Computed values

r²SCAN gives monoclinic SrY2Se4 (C2/m, #12) a volume of 30.8 Å³ per atom. r²SCAN predicts that hexagonal MoCrRh6 (P-6m2, #187) has a bulk modulus of 265 GPa. r²SCAN predicts that rhombohedral Cd3ZnO4 (R-3m, #166) has a formation energy of -1.29 eV per atom. r²SCAN gives cubic Ba2SrWO6 (100) (Fm-3m, #225) (remark: perhaps lowered by a distortion) a surface energy of 0.94 J/m². HSE gives LiNbO3-type FeInO3 a computed least direct gap of 3.77 eV and a computed band gap with spin-orbit coupling of 3.62 eV. r²SCAN gives CoPaO4 (I41/amd) a largest atomic moment of 2.75 μB, a magnetisation of 0.00 T and a lead of parallel spins over the best other order of -32.8 meV per magnetic atom. r2SCAN+U gives trigonal Sr2LaMn2FeO9 (P-3c1, #165) a shear modulus of 90 GPa and a Young's modulus of 233 GPa. r²SCAN gives La4YTi4N10 (I4/mmm) a volume of 14.2 Å³ per atom.